DFT results

- TaV4Mo [#216], neutral vanadium-on-Ta antisite defect, 24-site supercell, all Δμ = 0 relative to the elemental phases: SevenNet-0 (machine-learned potential) formation energy 1.0 eV
- PbHfNP [#160], 2D sheet, 3L: PBE+D3(BJ) mean distance to the nearest neighbour 2.436 Å, height between the outermost atoms 19.03 Å, mean spacing of the layers 7.266 Å